First-principles data

HSEsol predicts that the (100) surface of NbMo [P4/nmm, #129] (6.8 Å film) has a work function of 4.70 eV. DFT (PBEsol) predicts that the (001) surface of HfCoGe [Pnma] (7.1 Å film) has a work function of 3.88 eV. BEEF-vdW gives a film with its surfaces parallel to the (010) planes of LiFePb$_{2}$O$_{6}$ (about 8 Å thick (on the ordered crystal's own axes), with Sn for the outermost Pb) a work function of 5.40 eV. HSEsol gives a film with its surfaces parallel to the (101) planes of TiAg (about 14 Å thick) a work function of 4.18 eV. HISS gives the (100) surface of Sc$_{2}$CoAl$_{4}$Ge$_{2}$ [I4/mmm, #139] (6.0 Å film) a work function of 4.40 eV. BEEF-vdW gives the (11-20) surface of PtSbSe [P3m1, #156] (3.9 Å film) a work function of 4.93 eV. r2SCAN meta-GGA gives a film with its surfaces parallel to the (11-20) planes of TiZnGa (about 8 Å thick, with Pb for the outermost Ga) a work function of 4.33 eV. DFT-LDA predicts that the (010) surface of Zr$_{2}$ZnSi [Amm2, #38] (7.6 Å film) has a work function of 4.01 eV. v2-sregTM gives the (0001) surface of Co$_{2}$AlGe$_{2}$ [P-3m1, #164] (4.7 Å film) a work function of 4.99 eV. optPBE-vdW gives the (010) surface of HfTa$_{5}$Mn$_{6}$ [Cmmm, #65] (19.4 Å film) a work function of 4.88 eV. DFT (PBEsol) gives a (001) film of Fe4Co3 (about 10 Å thick ({100} on the underlying cubic axes), with Mn for the outermost Fe) a work function of 3.76 eV. DFT (PBEsol) gives the (110) surface of MgAuSb [F-43m, #216] (11.4 Å film) a work function of 4.23 eV. HSE06 hybrid DFT gives the (110) surface of Rb$_{2}$LaOsO$_{6}$ [Fm-3m, #225] (6.0 Å film) a work function of 3.57 eV. DFT-LDA gives the (100) surface of WAg [Cmme, #67] (6.3 Å film) a work function of 4.48 eV. WC gives a film with its surfaces parallel to the (001) planes of YRuSn$_{2}$ (about 11 Å thick (on the ordered crystal's own axes)) a work function of 3.88 eV. HISS gives the (100) surface of Pt2Pd2Ni5 [C2/m] (5.2 Å film) (remark: doubtful) a work function of 4.39 eV.